Si-I, silicon–germanium complex (Si_i–Ge_Si), charge 0, Cs symmetry, atom: the defect's Si, with 4 Si and 1 Ge as neighbours by r2SCAN → on-site IFC along the stiffest principal axis (rest of the lattice fixed) 14.4 eV/Å², self-force constant along the middle principal axis with the rest of the lattice frozen 7.70 eV/Å², on-site force constant along the softest direction (all other atoms fixed) 4.68 eV/Å²